DFT results

DFT-r2SCAN run on tetragonal HfMnAu4 in P4/mmm, under 8 GPa finished: density of states within about 0.2 eV of the Fermi energy = 0.345 states/eV per atom, spin polarisation of the electronic states near the Fermi level = 14.46 %, max. atomic spin moment ms = 4.247 Bohr magnetons